DFT results

BaLuP₂Pd₂ in No. 164, on the lattice of BaLaPd2P2 / r2SCAN / mean nearest-neighbour (NN) spacing: 2.731 Å / ⟨d⟩ from the Lu site to its 12 NNs: 3.067 Å
GeSi7 in Cm, on the lattice of SnSi7 / r2SCAN / mean nearest-neighbour (NN) spacing: 2.407 Å / ⟨d⟩ from the Ge site to its 4 NNs: 2.443 Å
CsPSSe2 in Immm, +1.6% uniaxial strain along [100], other dimensions held / HSE06 / mean nearest-neighbour (NN) spacing: 2.483 Å / shortest S–neighbor distance in the first coordination shell: 2.140 Å / longest S–neighbour distance in the first coordination sphere: 2.140 Å
HfZrCoNi in Amm2, +2% biaxial strain in the (001) plane, other dimensions held / r2SCAN / mean nearest-neighbour (NN) spacing: 2.669 Å / shortest Zr–neighbor distance in the first coordination shell: 2.694 Å / longest Zr–neighbour distance in the first coordination sphere: 2.727 Å
C₃GeSi₂ in No. 8, +2% biaxial strain in the (001) plane, other dimensions held / PBEsol / mean nearest-neighbour (NN) spacing: 1.785 Å / shortest Si–neighbor distance in the first coordination shell: 1.938 Å / longest Si–neighbour distance in the first coordination sphere: 1.964 Å
Ge₃Si₅ in No. 160, +1.6% uniaxial strain along [0001], other dimensions held / HSE06 / mean nearest-neighbour (NN) spacing: 2.397 Å / shortest Si–neighbor distance in the first coordination shell: 2.379 Å / longest Si–neighbour distance in the first coordination sphere: 2.436 Å
HfZrZn in P63/mmc, on the lattice of HfZrAl / r2SCAN / mean nearest-neighbour (NN) spacing: 2.856 Å / ⟨d⟩ from the Zn site to its 11 NNs: 3.032 Å
hcp Ag in P63/mmc, +6.75% shear strain between [0001] and [11-20] / r2SCAN / mean nearest-neighbour (NN) spacing: 2.848 Å / shortest Ag–neighbor distance in the first coordination shell: 2.848 Å / longest Ag–neighbour distance in the first coordination sphere: 3.008 Å
Zr3TiBi2As2 in P3m1, on the lattice of Zr3TiBi2P2 / r2SCAN / mean nearest-neighbour (NN) spacing: 2.679 Å / ⟨d⟩ from the As site to its 6 NNs: 2.610 Å
InBiO4 in Cmmm, +1.5% biaxial strain in the (001) plane, other dimensions held / r2SCAN / mean nearest-neighbour (NN) spacing: 2.122 Å / shortest O–neighbor distance in the first coordination shell: 2.088 Å / longest O–neighbour distance in the first coordination sphere: 2.220 Å
Sn4SSe2Te in P2/m, on the lattice of Pb4SSe2Te / r2SCAN / mean nearest-neighbour (NN) spacing: 3.074 Å / ⟨d⟩ from the Sn site to its 6 NNs: 3.113 Å
AlI₄Y in No. 12, on the lattice of YGaI4 / r2SCAN+rVV10 / mean nearest-neighbour (NN) spacing: 3.039 Å / ⟨d⟩ from the Al site to its 6 NNs: 3.210 Å
HgZnO2 in I-42d, on the lattice of CdZnO2 / r2SCAN / mean nearest-neighbour (NN) spacing: 2.014 Å / ⟨d⟩ from the Hg site to its 4 NNs: 2.244 Å
AlCHfZr in No. 164, on the lattice of ZrNbAlC / r2SCAN / mean nearest-neighbour (NN) spacing: 2.418 Å / ⟨d⟩ from the Hf site to its 3 NNs: 2.237 Å
GaInPSb in No. 31, on the lattice of InGaAsSb / r2SCAN / mean nearest-neighbour (NN) spacing: 2.539 Å / ⟨d⟩ from the P site to its 4 NNs: 2.524 Å
AsClSr₂ in No. 166, +3% biaxial strain in the (0001) plane, other dimensions held / r2SCAN / mean nearest-neighbour (NN) spacing: 3.164 Å / shortest Sr–neighbor distance in the first coordination shell: 3.106 Å / longest Sr–neighbour distance in the first coordination sphere: 3.338 Å
S₂TlY in No. 160, on the lattice of CsYS2 / HSE06 / mean nearest-neighbour (NN) spacing: 2.849 Å / ⟨d⟩ from the Tl site to its 6 NNs: 3.496 Å
AlTiW in No. 63, on the lattice of VWAl / r2SCAN / mean nearest-neighbour (NN) spacing: 2.634 Å / ⟨d⟩ from the Ti site to its 8 NNs: 2.674 Å
Pt₃Rb₂Te₄ in No. 69, on the lattice of Cs2Pt3Te4 / r2SCAN / mean nearest-neighbour (NN) spacing: 2.909 Å / ⟨d⟩ from the Rb site to its 15 NNs: 4.049 Å
monoclinic Cu₂S₃Si, +3.6% uniaxial strain along [001], other dimensions held / r2SCAN / mean nearest-neighbour (NN) spacing: 2.193 Å / shortest S–neighbor distance in the first coordination shell: 2.107 Å / longest S–neighbour distance in the first coordination sphere: 2.362 Å
CuMo₂Rh in No. 123, on the lattice of Mo2RhPt / r2SCAN / mean nearest-neighbour (NN) spacing: 2.715 Å / ⟨d⟩ from the Cu site to its 12 NNs: 2.761 Å
Fe₄HfPd in No. 216, +2.25% shear strain between [110] and [001] / r2SCAN / mean nearest-neighbour (NN) spacing: 2.561 Å / shortest Hf–neighbor distance in the first coordination shell: 2.836 Å / longest Hf–neighbour distance in the first coordination sphere: 3.020 Å
AgLiSe in No. 67, on the lattice of LiAgS / HSE06 / mean nearest-neighbour (NN) spacing: 2.447 Å / ⟨d⟩ from the Se site to its 6 NNs: 2.447 Å
C54 Si₂Ti in No. 70, +2% biaxial strain in the (010) plane, other dimensions held / r2SCAN / mean nearest-neighbour (NN) spacing: 2.575 Å / shortest Ti–neighbor distance in the first coordination shell: 2.594 Å / longest Ti–neighbour distance in the first coordination sphere: 2.780 Å
Zn4AuCu in P4/mmm, on the lattice of Pd4AuCu / r2SCAN / mean nearest-neighbour (NN) spacing: 2.686 Å / ⟨d⟩ from the Zn site to its 12 NNs: 2.758 Å
NiSiZr in No. 62, on the lattice of ZrPtSi / r2SCAN / mean nearest-neighbour (NN) spacing: 2.543 Å / ⟨d⟩ from the Ni site to its 4 NNs: 2.480 Å
Cd₄GeO₈Sn in No. 12, +1.5% biaxial strain in the (010) plane, other dimensions held / HSE06 / mean nearest-neighbour (NN) spacing: 2.037 Å / shortest Ge–neighbor distance in the first coordination shell: 1.867 Å / longest Ge–neighbour distance in the first coordination sphere: 2.022 Å
GaMn in No. 63, +1.2% shear strain between [100] and [010] / r2SCAN / mean nearest-neighbour (NN) spacing: 2.544 Å / shortest Mn–neighbor distance in the first coordination shell: 2.544 Å / longest Mn–neighbour distance in the first coordination sphere: 3.033 Å
F₆PdSr in No. 225, +3% biaxial strain in the (001) plane, other dimensions held / r2SCAN / mean nearest-neighbour (NN) spacing: 1.979 Å / shortest F–neighbor distance in the first coordination shell: 1.912 Å / longest F–neighbour distance in the first coordination sphere: 1.926 Å
N₂OSr₃Zn in No. 123 / r2SCAN (remark: doubtful: two programs disagree under PBEsol) / mean nearest-neighbour (NN) spacing: 2.215 Å / unit-cell parameter c: 8.933 Å
CdHfN₂ in No. 166, on the lattice of MgHfN2 / HSE06 / mean nearest-neighbour (NN) spacing: 2.195 Å / ⟨d⟩ from the Cd site to its 6 NNs: 2.335 Å
Ti2Pt2SnSi in P-4m2, on the lattice of Ti2Pt2GeSi / r2SCAN / mean nearest-neighbour (NN) spacing: 2.539 Å / ⟨d⟩ from the Sn site to its 4 NNs: 2.624 Å